formula	space group	case	functional	remark	result
LaScPd2	P4/mmm	(110) surface, 7.2 Å film	DFT (r2SCAN)	-	electron work function 3.0 eV
orthorhombic Cr₂B	-	-	DFT (r2SCAN)	-	formation energy from the elements -0.2 eV per atom
cesium rubidium gallium fluoride (Cs₂RbGaF₆)	Fm3̄m, No. 225	neutral Rb antisite on the Cs site (Rb_Cs), 40-atom supercell	DFT-PBEsol	-	theoretical widest DOS gap near the Fermi level EF 6.136 eV; theoretical energy separation between the highest filled and lowest empty states 6.136 eV
strontium zinc antimonide (SrZn₃Sb₃)	R3̄, No. 148	neutral Sr vacancy (V_Sr), 28-atom supercell	DFT-PBEsol	-	electronic density of states near the Fermi level (within about 0.4 eV) 0.451 states/eV per atom
ordered Mg₀.₆Zn₀.₄(100)	Immm, No. 71	d_slab = 6.6 Å	DFT-PBEsol	-	surface formation energy 0.9 J/m^2
GaAl3N2As2	P3m1	neutral As vacancy (next to 4 Al), 32-atom cell	DFT-PBEsol	-	electronic density of states near the Fermi level (within about 0.4 eV) 0.184 states/eV per atom
ordered Zr₀.₅Ti₀.₅Se₂	P2/m, No. 10	Rh-on-Zr substitution (Rh_Zr), 1 out of 4	optB88-vdW	doubtful: it includes the strain energy of another functional's geometry	substitution energy E_sub 3.4 eV
HgZn₄Se₂Te₃(112̄0)	R3m, No. 160	d_slab = 4.2 Å	MACE-MPA-0 (machine-learned potential)	-	surface formation energy 0.1 J/m^2
AgIn₂Te₃I	P1, No. 1	neutral Te antisite on the I site (Te_I), 28-atom supercell	DFT (r2SCAN)	-	net spin magnetic moment per cell 1 μB; largest local magnetic moment (spin contribution) 0.360 μB
Zn₃STe₂	C222, No. 21	neutral Zn self-interstitial (Znᵢ), 24-atom supercell	GW (G₀W₀@r2SCAN)	-	theoretical widest DOS gap near the Fermi level EF 0.909 eV; theoretical energy separation between the highest filled and lowest empty states 0.909 eV
PdPtSe4	P21/c	-	MACE-MPA-0 (machine-learned potential)	-	modulus of rigidity (Hill average) 26.67 GPa; Young's modulus (Voigt–Reuss–Hill average) 72.00 GPa; Poisson's ratio (Voigt–Reuss–Hill average) 0.350; longitudinal wave velocity of the polycrystalline aggregate 3.688 km s⁻¹; isotropic aggregate VS 1.773 km s⁻¹; elastic Debye temperature θD 218.1 K
In₄NP₂As	Amm2, No. 38	neutral O interstitial defect (Oᵢ), 32-atom cell, chemical potentials of the pure elements	DFT-PBEsol	-	defect formation energy -1.8 eV
Y4CTe2	C2/m	(001) surface, 21.8 Å film	r2SCAN+SOC	-	electronic density of states near the Fermi level (within about 0.2 eV) 0.550 states/eV per atom
beta-B₃Si	-	Ni-on-Si substitution (Ni_Si) (site 1 of 2), 1 out of 8	r2SCAN+rVV10	-	substitution energy E_sub 2.1 eV
Mg₃RhPt₂ intermetallic	P3̄m1, No. 164	(101̄0) surface plane, d_slab = 3.8 Å	DFT (r2SCAN)	-	mean NN distance 2.531 Å; film thickness measured between the outermost atomic centers 3.660 Å; closest atom–atom distance 2.461 Å
indium bismuth telluride (InBiTe)	Pnma, No. 62	(010) surface plane, d_slab = 4.4 Å	vdW-DF3-opt2	-	electron work function 5.1 eV
rock-salt SnTe	-	S-on-Te substitution (S_Te), 12.5% S doping	hybrid DFT (HSE06)	doubtful: the cells may differ in a second way, such as a distortion that only some of them made, so their differences needn't come from the stated change	theoretical energy separation between the highest filled and lowest empty states 0.165 eV
molybdenum nickel silicide (MoNi₂Si₃)	R3m, No. 160	-	DFT (r2SCAN)	-	a 3.745 Å; c-axis lattice parameter 20.18 Å; mass per unit volume 6.048 g cm⁻³; mean NN distance 2.320 Å; closest atom–atom distance 2.262 Å
Zr₄ZnIn intermetallic	C2/m, No. 12	-	DFT (r2SCAN)	-	cell volume per atom 21 Å^3/atom
Pb₄ZnCdSn₂Te₈	I4/mmm, No. 139	-	DFT (r2SCAN)	-	formation energy from the elements -0.4 eV per atom
CdHgSSe	P3m1, No. 156	Al-on-Hg substitution (Al_Hg) (next to 1 S and 3 Se), 12.5% Al doping	DFT (r2SCAN)	-	a 4.254 Å; c-axis lattice parameter 13.92 Å; ⟨dNN⟩ (dopant site, 4-fold coordination) 2.398 Å; volume change per atom -0.581 %
cesium mercury gallium selenide (CsHg₂GaSe₄)	I222, No. 23	(001) surface plane, d_slab = 9.1 Å	hybrid DFT (HSE06)	-	surface formation energy 0.1 J/m^2
Hf2MoPd	P4/mmm	(110) surface, 7.0 Å film	DFT-PBEsol	-	electronic density of states near the Fermi level (within about 0.2 eV) 1.175 states/eV per atom
magnesium zinc oxide (Mg₂ZnO₃)	Ama2, No. 40	-	HISS	-	theoretical direct band gap 4.494 eV
radium magnesium fluoride (Ra₂MgF₆)	I4/mmm, No. 139	(100) surface plane, d_slab = 6.1 Å	DFT-PBEsol	-	electron affinity χ 1.9 eV
Au₂Ag₄In₃Sn intermetallic	Amm2, No. 38	-	DFT (LDA)	-	theoretical energy gap 0.0 eV
ordered Ba₀.₅Sr₁.₅Si₃	Amm2, No. 38	-	DFT (LDA)	-	theoretical energy gap 0.0 eV
strontium lead fluoride (Sr₅Pb₃F)	Fmmm, No. 69	As-on-Pb substitution (As_Pb) (9-fold site), 1 out of 12	DFT (r2SCAN)	-	substitution energy E_sub -1.4 eV
211 MAX phase Ti₂AlC	-	N-on-C substitution (N_C), 1 out of 8	PBEsol+U	-	electronic density of states near the Fermi level (within about 0.4 eV) 0.374 states/eV per atom
InGa2N2As	P3m1	Eu substituting for In (site 2 of 2), 1 in 8	DFT-PBEsol	doubtful	substitution energy E_sub -1.9 eV
Co₃Cu₄ intermetallic	Imm2, No. 44	(010) surface plane, d_slab = 8.9 Å	PET-OMat-S (machine-learned potential)	-	surface formation energy 2.0 J/m^2
Al₄InAs₂Sb₃	Cm, No. 8	-	DFT (LDA)	-	theoretical energy gap 0.8 eV